Calculated properties

Crystal & Symmetry & Case & Functional & Remark & Result \\
\hline
WIrNi$_{4}$ & No. 216 & -1.5% equibiaxial strain in (001), other strain components zero & OFR2 & - & electronic density of states near the Fermi level (within about 0.2 eV) 1.019 states/eV per atom \\
Sn$_{2}$Pb$_{3}$Si$_{3}$ & No. 38 & (001) in-plane biaxial strain of +1.5% & r²SCAN & doubtful: the k-mesh, or the interpolation on it, may be too coarse & electronic density of states near the Fermi level (within about 0.2 eV) 0.127 states/eV per atom \\
Sn$_{3}$Sb$_{6}$Te$_{11}$Se & No. 8 & - & r2SCAN+rVV10 & - & cell parameter a 7.484 Å; unit-cell parameter b 12.96 Å; lattice parameter c 14.15 Å; ρ 6.316 g/cm³; mean nearest-neighbour (NN) spacing 3.021 Å; lattice angle β of the conventional cell 100.2 deg \\
ErNiGa5 & P4/mmm & on the lattice of ScNiGa5 & SevenNet-0 (machine-learned potential) & - & stiffness matrix element C44 27.90 GPa; VRH Poisson's ratio 0.356; longitudinal wave speed c$_{L}$ in a polycrystal 3.952 km s⁻¹; transverse elastic wave velocity in the polycrystal 1.868 km s⁻¹; Debye temperature (elastic) 245.2 K \\
PdSnSe4 & C2/m & started as C2/m & rVV10 & - & formation enthalpy -0.29 eV per atom \\
ZrB12 & Fm-3m & - & r²SCAN & - & electronic density of states near the Fermi level (within about 0.4 eV) 0.096 states/eV per atom \\
Y3In3Se2S4 & P1 & - & LDA & doubtful: it includes the strain energy of another functional's geometry & formation enthalpy -1.42 eV per atom \\
Sc$_{2}$AlNbO$_{7}$ & No. 12 & C2/m chemical order, 0% hetero-pairs & HSE12 & - & calculated energy gap 3.54 eV \\
FeCo$_{2}$B$_{4}$ & No. 71 & - & HSE06 & doubtful & formation enthalpy -0.06 eV per atom \\
Hf$_{2}$TiCrN$_{4}$ & No. 25 & (100) in-plane biaxial strain of -0.8% & HSE06 & - & largest on-site spin moment 2.903 Bohr magnetons \\
SiPdGe & Pnma & - & LAK & doubtful: it includes the strain energy of another functional's geometry & formation enthalpy 0.04 eV per atom \\
Ti$_{4}$AuC$_{2}$As & No. 187 & under uniaxial strain of +4.5% in the [11$\bar{2}$0] direction & PBEsol & - & atomic volume 13.4 A^3/atom \\
Zr$_{4}$Mg & No. 12 & - & PET-OMat-S (machine-learned potential) & - & lowest optical-branch frequency at the BZ center (negative for an imaginary mode) 82.96 cm^-1 \\
Ni4Cu3Zn & I4/mmm & -2.4% biaxial strain in the (100) plane & r²SCAN & - & strain energy per atom 16.28 meV per atom; avg. in-plane stress (+ = tension) -10.28 GPa \\
SrIr$_{2}$In$_{9}$ & No. 191 & - & PBEsol & - & atomic volume 24.0 A^3/atom \\
HfO$_{2}$ & No. 141 & lattice parameters set to AmO$_{2}$ values & PBEsol & - & mean nearest-neighbour (NN) spacing 2.170 Å; average distance from the Hf site to its 6 nearest neighbors 2.192 Å \\